{"compound": "2H-stacked WSe2 (P63/mmc) in which chlorine substitutes for 2.08% of the selenium atoms (impurity density 6.7×10²⁰ cm⁻³)", "system": "periodically doped bulk layered solid, neutral dopants, cell held at the pristine r2SCAN+rVV10 size and shape, no spin-orbit interaction", "method": "HSE06 on r²SCAN+rVV10 geometries", "remark": "not checked against measurements", "E_V(doped) − E_V(undoped) with the host cores aligned [eV]": -0.030, "valence-band-edge spectral weight after doping [%]": 99, "Cl character of the VBM [%]": 0.2, "change in CBM energy due to doping, with the host atom cores as reference [eV]": -0.065, "remaining spectral weight at the bottom of the conduction band [%]": 95, "chlorine character of the conduction band edge [%]": 1.4}